Computed values

With r²SCAN, at 300 K with vibrations, we obtain for hexagonal Pt2TmB (space group P6222, hexagonal) a volume at 300 K with vibrations by r2SCAN of 15.99 Å³ per atom.
Calculations on Mg2ScS3 (space group C2/m) with r²SCAN yield a net magnetic moment of 0.00 μB per atom.
Calculations on tetragonal TaCuAg2Te4 (space group P-42m, tetragonal) with HSE06 yield a calculated band gap of 1.75 eV.
Calculations on SmMn3Sb3 (space group Cmcm) with r²SCAN yield a density of 5.87 g/cm³ and an energy above competing phases of 125 meV/atom.
With HSE06, we obtain for orthorhombic NiSiSe (space group Pca21, orthorhombic) a calculated least direct gap of 0.85 eV.
With optB86b-vdW, we obtain for trigonal PdMgI6 (space group P312, trigonal) a net magnetic moment of 0.00 μB per atom.
Calculations on Rb3PbF7 (space group Cm) with r²SCAN+rVV10 yield a formation energy of -2.70 eV per atom.
With r²SCAN, we obtain for orthorhombic Ti3N2 (space group Immm, orthorhombic) a resistivity at 300 K of 26.5 μΩ cm.
Calculations on hexagonal NiLuP (space group P-6m2, hexagonal) with r²SCAN yield a share of sunlight that a flat surface absorbs of 51 %, a plasmonic quality −ε1/ε2 at 633 nm of 0.13 and a reflectance at 633 nm of 55 %.
Calculations on Zn2P2Se6 (space group P-31m) with rev-vdW-DF2 yield a calculated band gap of 0.88 eV.
Calculations on monoclinic ReRhSb2Te2 (space group P21, monoclinic) with r²SCAN yield a net magnetic moment of 0.00 μB per atom.
Calculations on rhombohedral TaSr3NaO6 (space group R-3c, rhombohedral) with r²SCAN, of the electrons alone, at long wavelengths yield a refractive index of 1.906 and a birefringence of 0.038.
Calculations on LaPd2P2 (space group I4/mmm) with r²SCAN yield a phonon-limited resistivity at 300 K along the best direction of 21.69 μΩ cm, a ratio of the highest to the lowest resistivity by direction of 1.60, a phonon-limited resistivity at 77 K by Ziman's formula in r2SCAN of 5.20 μΩ cm, a rise of the phonon-limited resistivity with temperature at 300 K in r2SCAN of 0.36 % per K, a Drude lifetime of the electrons at 300 K in r2SCAN of 9.2 fs and a plasma energy in r2SCAN of 4.28 eV.
With PBEsol, we obtain for trigonal Sn3CuS8 (space group P-3m1, trigonal) a density of 4.70 g/cm³ and a states at Fermi level of 0.69 per eV per atom.
Calculations on monoclinic Hg2SrO2 (space group C2/m, monoclinic) with r²SCAN+rVV10 yield a density of 8.85 g/cm³, an energy above competing phases of 22 meV/atom and a cohesive energy of 3.30 eV/atom.
Calculations on tetragonal In2Pd2Sr (space group I4/mmm, tetragonal) (wavelength: 633, thickness: 10) with PBEsol, for the best-conducting or the mean polarisation yield an energy of the lowest plasmon for the best-conducting or the mean polarisation of 10.06 eV.